DFT results

| Compound | Case | Method | Remark | 0 K bond dissociation energy [eV] |
|---|---|---|---|---|
| Pt(C2H4)(CO)2(g) dissociating to Pt(CO)2(g) and C2H4(g) | - | PBE0-D3(BJ)//ωB97X-D3(BJ) | not checked against measurements | 1.22 |
| F atom loss from gaseous GaFCl2 to form GaCl2 | - | B2GP-PLYP-D3(BJ)//ωB97X-D3(BJ) | not checked against measurements | 5.17 |
| the gas-phase dissociation SnMe3I → SnMe2I + CH3 | - | CCSD(T)//ωB97X-D3(BJ) | not checked against measurements | 2.92 |
| Cl atom loss from gaseous TiCl3(NC4H8) to form TiCl2(NC4H8) | ligand: pyrrolidino | B2GP-PLYP-D3(BJ)//ωB97X-D3(BJ) | not checked against measurements | 4.39 |
| F atom loss from gaseous CdF2 to form CdF | - | CCSD(T)//ωB97X-D3(BJ) | not checked against measurements | 4.43 |
| gas-phase dissociation AlMe2(NEt2) → AlMe2 + NEt2 | - | ωB97M-V//ωB97X-D3(BJ) | not checked against measurements | 4.10 |
| the gas-phase dissociation Sn(OH)3 → Sn(OH)2 + OH | - | PBE0-D3(BJ)//ωB97X-D3(BJ) | not checked against measurements | 1.77 |
| gas-phase dissociation PMe2(NCO) → PMe2 + NCO | - | ωB97M-V//ωB97X-D3(BJ) | not checked against measurements | 3.91 |
| the gas-phase dissociation SiH(NEt2)2 → SiH(NEt2) + NEt2 | - | r2SCAN-D4//ωB97X-D3(BJ) | not checked against measurements | 2.20 |
| gas-phase dissociation In(hfac) → In + hfac | hfac: hexafluoroacetylacetonato | r2SCAN-D4//ωB97X-D3(BJ) | not checked against measurements | 4.27 |
| the gas-phase dissociation Si(NMe2)3(OiPr) → Si(NMe2)3 + OiPr | - | PBE0-D3(BJ)//ωB97X-D3(BJ) | not checked against measurements | 4.97 |
| OAc(g) dissociating to CO2(g) and CH3(g) | parent molecule: the neutral radical of the acetato ligand | ωB97M-V//ωB97X-D3(BJ) | not checked against measurements | -0.61 |
| gas-phase dissociation AlCl2(OtBu) → AlCl(OtBu) + Cl | - | PBE0-D3(BJ)//ωB97X-D3(BJ) | not checked against measurements | 4.90 |
| I atom loss from gaseous AlBr2I to form AlBr2 | - | ωB97M-V//ωB97X-D3(BJ) | not checked against measurements | 3.36 |
| gas-phase dissociation HfCp(NH2)3 → HfCp(NH2)2 + NH2 | - | PBE0-D3(BJ)//ωB97X-D3(BJ) | not checked against measurements | 4.23 |
| the gas-phase dissociation CH2FCH=CH2 → CH2FCCH2 + H | parent molecule: 3-fluoropropene | CCSD(T)//ωB97X-D3(BJ) | not checked against measurements | 4.65 |